{"formula": "Ag₃GaIn₂Se₆", "sg": "C2/m", "xc": "PET-OMAD-S (machine-learned potential)", "enthalpy of formation [eV atom⁻¹]": -0.31}
{"formula": "CrO₄U (001) surface", "sg": "P2₁/c", "case": "5.3 Å thick layer", "xc": "MACE-MPA-0 (machine-learned potential)", "surface energy per unit area [J/m^2]": 0.72}